Calculated properties

compound; space group; system; functional; remark; result; experiment
Hf3Ti2In3; Immm, #71; -; PET-MAD-S 1.6 (machine-learned potential); without LO-TO splitting; highest zone-center phonon frequency 225 cm-1; -
tetragonal perovskite KNbO3; -; +1% biaxial strain parallel to (110); GLLB-SC; doubtful; hole mass (harmonic mean over directions) 1.909 m_e; -
Ag7Pt2; I4/mmm, #139; -; DFT-r2SCAN; doubtful; density of states within about 0.2 eV of the Fermi level 0.331 states/eV per atom; -
Ca7Sb3O2; I4/mmm, #139; -; DFT-r2SCAN; -; "density of states within about 0.4 eV of the Fermi level 0.375 states/eV per atom; shear modulus (Hill average) 29.99 GPa; Young's modulus (Hill average) 75.47 GPa; elastic constant C11 102.9 GPa; elastic constant C12 35.31 GPa; elastic constant C13 40.36 GPa"; -
ZrMnO4; P21/c; on the lattice of TiMnO4; DFT-r2SCAN; -; "hole mass (harmonic mean over directions) 2.305 m_e; largest spin moment on one atom 2.666 μB"; -
HfFeBC; P4/nmm; -; PBEsol+DMFT; not the ground state; "largest lasting moment of a d shell in the paramagnet 0.783 μB; largest instantaneous moment of a d shell 1.869 μB; mass enhancement of the quasiparticles 2.021"; -
TiTaNi5Pt; Pmm2, #25; -; PET-OMat-S (machine-learned potential); -; "shear modulus (Hill average) 81.69 GPa; Young's modulus (Hill average) 216.1 GPa; Poisson's ratio (Hill average) 0.323; longitudinal speed of sound in a polycrystal 5.158 km/s; transverse speed of sound in a polycrystal 2.638 km/s; elastic Debye temperature 377.3 K"; -
Mg2SiO4; P-3m1; -2.4% biaxial strain in the (0001) plane; PBEsol+D3(BJ); -; hole mass (harmonic mean over directions) 3.572 m_e; -
Sc3CuAu; P2/m; -; DFT-PBEsol; -; calculated band gap 0.00 eV; -
MoAl5; R32, #155; -; DFT-PBEsol; -; lowest optical phonon at the zone centre (negative if imaginary) 168.3 cm⁻¹; -
Pb4MnSe2Te3; I4mm, #107; +2.4% equibiaxial strain in (001), other strain components zero; DFT-HSE06; not the ground state; "mean distance to the nearest neighbour 2.958 Å; shortest distance from Mn to its first shell of neighbours 2.627 Å; longest distance from Mn to its first shell of neighbours 3.230 Å"; -
chalcopyrite CuGaS2; I-42d; -; DFT-PBEsol; -; mean electron effective mass 0.13 m_e; electron mass = 0.13 m_e (phase-shift-difference)